Computed values

* stepped Ta(110) surface with a single Zn adatom at a close-packed step: transition-state theory on RPBE with PBEsol's prefactor (remark: the same calculation in r2SCAN+rVV10 missed its lab check on barriers; the prefactor is assumed, and may be tenfold off) rate per path of descending the step by exchange (25 °C) 0.00075 s⁻¹, rate per path of descending the step by exchange (100 °C) 0.86 s⁻¹, rate per path of descending the step by exchange (250 °C) 2700 s⁻¹, rate per path of descending the step by exchange (400 °C) 230000 s⁻¹